DFT results

crystal  theory  remark  result
WO2(C2H4)Cl adsorbed on W(110)  rev-vdW-DF2  some starts fell apart, so it may be short-lived  max. C-H bond length (adsorbate) 1.16 Å; r(C–C) within the adsorbate 1.51 Å; intramolecular W–Cl bond length of the adsorbed species 2.31 Å; max. W-O bond length (adsorbate) 2.22 Å
C₂H₆* on Ru(0001)  rev-vdW-DF2  -  max. C-H bond length (adsorbate) 1.12 Å; r(C–C) within the adsorbate 1.52 Å